Formula & Space group & Theory & Result & measured \\
\hline
ClMoNO & P21/m & r²SCAN+D4 & minimum splitting between the top two valence bands near the VBM 0.00 eV; lowest hole effective mass in any crystal direction 2.10 m0; hole effective mass in the heaviest direction 39.73 m0; vertical energy spacing from the valence band edge to the next band below 0.08 eV & - \\
Li2Cu3H & P-3m1 & optB86b-vdW & calculated density 5.45 g/cm3; decomposition energy ΔE_d (compound minus competing phases) 55 meV per atom; density of states at the Fermi level 0.20 per eV per atom & - \\
1T-TaS2 & P-3m1 & r²SCAN, for the best-conducting or the mean polarisation & photon energy for an interband contribution of 1 to the imaginary permittivity (light polarized along the best-conducting direction or polarization-averaged) 0.57 eV; energy of the first plasmon for the polarisation of highest conductivity or averaged over polarisations 21.97 eV & - \\
brannerite-type thorium titanate & - & HSE06 & E_f -3.49 eV per atom & formation enthalpy = -3.5642 eV/atom (brannerite, drop solution calorimetry) \\
PbRaSn & P-3m1 & r²SCAN+rVV10 & volume 38.5 Å³/atom & - \\
Ca4Li3N4Os & Cmmm & PBEsol & E_f -0.59 eV per atom & - \\
La3Sc & Pm-3m & PBEsol, Reuss's bound at 300 K & B_R (300 K, PBEsol) 33 GPa & - \\
AgCd2Pd & Fm-3m & PBEsol & volume 17.2 Å³/atom & - \\